otherwise clean 1 ML Ge/Si(001)-(2×1), reaction BCl* → B* + Cl* (decomposition of an adsorbed fragment; the group's Cl moves to a surface Ge atom that is three or more bonds from its site) bridging neighbouring atoms of two dimers in one row (Ge and Ge), surface cell area 2.36 nm² / r²SCAN+rVV10 (remark: the surface rearranged as it relaxed) / zero-point correction to the activation barrier: -0.03 eV / zero-point correction to the reaction energy: -0.01 eV